Simulation summary

[PBEsol + dilute-defect thermodynamics] lutetium monosilicide (LuSi) (space group Cmcm), Lu_Si antisite paired with an Si interstitial, energetically most favorable configuration among those sampled (remark: not checked against measurements): apparent activation energy of defect formation at 300 °C in the perfectly stoichiometric compound = 6.39 eV, E_f^eff (300 °C, 0.2 at.% excess Lu) = 4.11 eV, E_f^eff (300 °C, 0.2 at.% excess Si) = 7.66 eV
[PBEsol + dilute-defect thermodynamics] rhodium silicide (RhSi) (space group Pnma), Si-on-Rh antisite (remark: not checked against measurements): apparent activation energy of defect formation at 300 °C in the perfectly stoichiometric compound = 3.00 eV, E_f^eff (300 °C, 0.2 at.% excess Rh) = 6.03 eV, E_f^eff (300 °C, 0.2 at.% excess Si) = 0.00 eV
[RPBE + dilute-defect thermodynamics] purple plague (AuAl2) (space group Fm-3m), Al vacancy (remark: the same calculation in r2SCAN missed its lab check on diffusion in compounds): apparent activation energy of defect formation at 300 °C in the perfectly stoichiometric compound = 1.20 eV, E_f^eff (300 °C, 0.2 at.% excess Al) = 1.59 eV, E_f^eff (300 °C, 0.2 at.% excess Au) = 0.82 eV
[PBEsol + dilute-defect thermodynamics] NiSi2 (space group Fm-3m), interstitial Si, in an open site, not as a dumbbell, lowest such form found (remark: not checked against measurements; which defect holds an off-stoichiometry is unsure): apparent activation energy of defect formation at 300 °C in the perfectly stoichiometric compound = 3.65 eV, E_f^eff (300 °C, 0.2 at.% excess Ni) = 3.94 eV, E_f^eff (300 °C, 0.2 at.% excess Si) = 3.23 eV
[RPBE + dilute-defect thermodynamics] Al3Li (space group Pm-3m), interstitial Al, in an open site, not as a dumbbell, lowest such form found (remark: not checked against measurements): apparent activation energy of defect formation at 300 °C in the perfectly stoichiometric compound = 2.24 eV, E_f^eff (300 °C, 0.2 at.% excess Al) = 2.22 eV, E_f^eff (300 °C, 0.2 at.% excess Li) = 2.25 eV
[RPBE + dilute-defect thermodynamics] ZrAl (space group Cmcm), interstitial Al, lowest-energy non-dumbbell interstitial found, in an open site (remark: not checked against measurements): apparent activation energy of defect formation at 300 °C in the perfectly stoichiometric compound = 2.52 eV, E_f^eff (300 °C, 0.2 at.% excess Al) = 1.91 eV, E_f^eff (300 °C, 0.2 at.% excess Zr) = 3.12 eV
[RPBE + dilute-defect thermodynamics] Al3Hf (space group I4/mmm), Al vacancy, TiAl3 prototype (D022), site multiplicity 2, site point group 4/mmm (remark: the same calculation in r2SCAN missed its lab check on diffusion in compounds): apparent activation energy of defect formation at 300 °C in the perfectly stoichiometric compound = 1.94 eV, E_f^eff (300 °C, 0.2 at.% excess Al) = 2.42 eV, E_f^eff (300 °C, 0.2 at.% excess Hf) = 1.69 eV
[PBEsol + dilute-defect thermodynamics] Ni5Al3 (space group Cmmm), Ni vacancy, D2h site of multiplicity 2, lattice parameter a smaller than b (remark: the same calculation in r2SCAN missed its lab check on diffusion in compounds): apparent activation energy of defect formation at 300 °C in the perfectly stoichiometric compound = 1.42 eV, E_f^eff (300 °C, 0.2 at.% excess Al) = 1.26 eV, E_f^eff (300 °C, 0.2 at.% excess Ni) = 1.58 eV
[PBEsol + dilute-defect thermodynamics] Zr4Al3 (space group P6/mmm), Al_Zr antisite paired with an Zr interstitial, energetically most favorable configuration among those sampled (remark: not checked against measurements): apparent activation energy of defect formation at 300 °C in the perfectly stoichiometric compound = 4.16 eV, E_f^eff (300 °C, 0.2 at.% excess Al) = 3.35 eV, E_f^eff (300 °C, 0.2 at.% excess Zr) = 4.97 eV
[r2SCAN + dilute-defect thermodynamics] dizirconium silicide (Zr2Si) (space group I4/mcm), interstitial Si, lowest-energy non-dumbbell interstitial found, in an open site (remark: not checked against measurements; uses lower magnetic states in which it wasn't relaxed): apparent activation energy of defect formation at 300 °C in the perfectly stoichiometric compound = 3.95 eV, E_f^eff (300 °C, 0.2 at.% excess Si) = 2.28 eV, E_f^eff (300 °C, 0.2 at.% excess Zr) = 6.26 eV
[RPBE + dilute-defect thermodynamics] CaSi (space group Cmcm), interstitial Si, in an open site, not as a dumbbell, lowest such form found (remark: not checked against measurements): apparent activation energy of defect formation at 300 °C in the perfectly stoichiometric compound = 2.35 eV, E_f^eff (300 °C, 0.2 at.% excess Ca) = 3.58 eV, E_f^eff (300 °C, 0.2 at.% excess Si) = 1.36 eV
[r2SCAN + dilute-defect thermodynamics] Al3Y (space group P63/mmc), Y vacancy (remark: this method missed its lab check on diffusion in compounds): apparent activation energy of defect formation at 300 °C in the perfectly stoichiometric compound = 1.74 eV, E_f^eff (300 °C, 0.2 at.% excess Al) = 0.52 eV, E_f^eff (300 °C, 0.2 at.% excess Y) = 3.98 eV
[RPBE + dilute-defect thermodynamics] CoSi2 (space group Fm-3m), Si on Co's site paired with interstitial Co, lowest such form found (remark: not checked against measurements): apparent activation energy of defect formation at 300 °C in the perfectly stoichiometric compound = 1.27 eV, E_f^eff (300 °C, 0.2 at.% excess Co) = 1.58 eV, E_f^eff (300 °C, 0.2 at.% excess Si) = 1.09 eV
[PBEsol + dilute-defect thermodynamics] Al3Lu (space group Pm-3m), interstitial Lu, lowest-energy non-dumbbell interstitial found, in an open site (remark: not checked against measurements): apparent activation energy of defect formation at 300 °C in the perfectly stoichiometric compound = 3.81 eV, E_f^eff (300 °C, 0.2 at.% excess Al) = 5.00 eV, E_f^eff (300 °C, 0.2 at.% excess Lu) = 2.25 eV
[r2SCAN + dilute-defect thermodynamics] CuAl (space group C2/m), Al-on-Cu antisite, β = 125° cell setting, Wyckoff site with 4 equivalent positions per conventional cell, site symmetry m, lowest among such forms found (remark: not checked against measurements): apparent activation energy of defect formation at 300 °C in the perfectly stoichiometric compound = 0.57 eV, E_f^eff (300 °C, 0.2 at.% excess Al) = 0.05 eV, E_f^eff (300 °C, 0.2 at.% excess Cu) = 1.00 eV
[r2SCAN + dilute-defect thermodynamics] OsAl (space group Pm-3m), Al-on-Os antisite (remark: not checked against measurements; uses lower magnetic states in which it wasn't relaxed): apparent activation energy of defect formation at 300 °C in the perfectly stoichiometric compound = 1.00 eV, E_f^eff (300 °C, 0.2 at.% excess Al) = 0.00 eV, E_f^eff (300 °C, 0.2 at.% excess Os) = 2.01 eV